r²SCAN+rVV10 shifted to the HSE06 gap predicts that Rb₂NaVS₄ in Fddd, #70 has a refractive index along the a axis at 589 nm of 2.22, a refractive index nb at 589 nm of 2.23 and a c-axis refractive index at 589 nm of 2.20. r²SCAN shifted to the HSE06 gap predicts that HP-RbB₃O₅ has a refractive index at 589 nm at 51° to the c axis of 1.57, a refractive index nb at 589 nm of 1.62 and a refractive index at 589 nm in a direction 37° from the a axis of 1.64. r²SCAN+rVV10 shifted to the HSE06 gap gives C7H8N4S in P21 a refractive index at 589 nm in a direction 10° from the a axis of 1.74, a refractive index nb at 589 nm of 1.93 and a refractive index at 589 nm at 11° to the c axis of 2.14. r²SCAN+rVV10 shifted to the HSE06 gap predicts that PbFCl-type CaBrF has a refractive index at 589 nm (E ⊥ c) of 1.81 and a c-axis refractive index at 589 nm of 1.75. r²SCAN shifted to the HSE06 gap gives Pr(OH)₃ in P6₃/m, #176 a refractive index at 589 nm (E ⊥ c) of 1.75 and a c-axis refractive index at 589 nm of 1.78. r²SCAN shifted to the HSE06 gap gives NaGaSiS4 in Cmcm a refractive index along the a axis at 589 nm of 2.08, a refractive index nb at 589 nm of 2.23 and a c-axis refractive index at 589 nm of 2.24. r²SCAN shifted to the HSE06 gap gives M-type GdTaO₄ a refractive index at 589 nm in a direction 55° from the a axis of 2.07, a refractive index nb at 589 nm of 2.07 and a refractive index at 589 nm at 15° to the c axis of 2.16. r²SCAN+rVV10 shifted to the HSE06 gap gives Na₃Sr₃SbAs₂ in P6̄2m, #189 a refractive index at 589 nm (E ⊥ c) of 3.45 and a c-axis refractive index at 589 nm of 3.43. r²SCAN shifted to the HSE06 gap gives PbSiF6 in R-3m a refractive index at 589 nm (E ⊥ c) of 1.61 and a c-axis refractive index at 589 nm of 1.65. r²SCAN shifted to the HSE06 gap gives KCd(CO₃)F in P6̄c2, #188 a refractive index at 589 nm (E ⊥ c) of 1.64 and a c-axis refractive index at 589 nm of 1.52. r²SCAN shifted to the HSE06 gap predicts that MgAlF₅ in C2/c, #15 has a refractive index (589 nm, nearly ⊥ bc plane) of 1.37, a refractive index nb at 589 nm of 1.38 and a refractive index at 589 nm at 5° to the c axis of 1.38. r²SCAN+U+rVV10 shifted to the HSE06 gap gives Li₂MoCl₆ in R3̄, #148 a refractive index at 589 nm (E ⊥ c) of 2.07 and a c-axis refractive index at 589 nm of 2.11. r²SCAN+rVV10 shifted to the HSE06 gap gives C₂₄H₁₈N₄O₆PdS₂ in P1̄, #2 a refractive index at 589 nm at 25° to the c axis of 1.72, a principal refractive index at 589 nm (43° from b) of 1.82 and a refractive index at 589 nm in a direction 18° from the a axis of 1.94. r²SCAN shifted to the HSE06 gap with spin–orbit coupling predicts that Bi₂Te₃ in R3m, #160 has a refractive index at 589 nm (E ⊥ c) of 4.10 and a c-axis refractive index at 589 nm of 5.17. Experiment gives Bi2Te3 (R-3m) a refractive index of 9.2. Experiment gives Bi2Te3 (phase not stated) a refractive index of 9.2 (single crystal, in the basal plane, over 8-14 um wavelength). r²SCAN shifted to the HSE06 gap predicts that PbTe5O11 in C2/c has a refractive index nb at 589 nm of 2.15, a refractive index at 589 nm in a direction 21° from the a axis of 2.18 and a refractive index at 589 nm at 13° to the c axis of 2.27. r²SCAN+rVV10 shifted to the HSE06 gap gives C₁₀H₈O₄ in P1̄, #2 a refractive index (589 nm, nearly ⊥ bc plane) of 1.51, a principal refractive index at 589 nm (27° from b) of 1.96 and a refractive index at 589 nm at 42° to the c axis of 2.31. r²SCAN shifted to the HSE06 gap predicts that Rb₂AuBrF₈ in Immm, #71 has a refractive index along the a axis at 589 nm of 1.45, a refractive index nb at 589 nm of 1.74 and a c-axis refractive index at 589 nm of 1.75. r²SCAN+rVV10 shifted to the HSE06 gap gives Sn(BF4)I in C2/m a refractive index nb at 589 nm of 1.69, a refractive index at 589 nm in a direction 16° from the a axis of 2.00 and a refractive index at 589 nm at 40° to the c axis of 2.05. r²SCAN+rVV10 shifted to the HSE06 gap gives CdGa₂TeSe₃ in P1, #1 a refractive index at 589 nm in a direction 55° from the a axis of 2.92, a principal refractive index at 589 nm (18° from b) of 2.95 and a refractive index at 589 nm at 25° to the c axis of 3.01. r²SCAN+rVV10 shifted to the HSE06 gap predicts that NbBr₃ in P1̄, #2 has a refractive index at 589 nm at 39° to the c axis of 2.16, a refractive index at 589 nm in a direction 63° from the a axis of 2.37 and a principal refractive index at 589 nm (32° from b) of 3.59. r²SCAN shifted to the HSE06 gap predicts that B2CS in I-42d has a refractive index at 589 nm (E ⊥ c) of 2.79 and a c-axis refractive index at 589 nm of 2.66. r²SCAN+rVV10 shifted to the HSE06 gap gives CeErTe₃ in Cmcm, #63 a refractive index along the a axis at 589 nm of 3.43, a refractive index nb at 589 nm of 3.50 and a c-axis refractive index at 589 nm of 3.46. r²SCAN shifted to the HSE06 gap gives Bi2AuNpO8 in P-1 a refractive index at 589 nm at 50° to the c axis of 2.21, a refractive index at 589 nm at 41° to the c axis of 2.58 and a principal refractive index at 589 nm (46° from b) of 2.67. r²SCAN shifted to the HSE06 gap predicts that Ca3Al3NbSi2O14 in P321 has a refractive index at 589 nm (E ⊥ c) of 1.77 and a c-axis refractive index at 589 nm of 1.81.